First-principles data

At the DFT-r2SCAN level, a (110) surface slab of Tl5BiTe4 (about 9 Å thick (on the ordered crystal's own axes), with Rb for the outermost Tl) shows an electron affinity χ of 2.68 eV.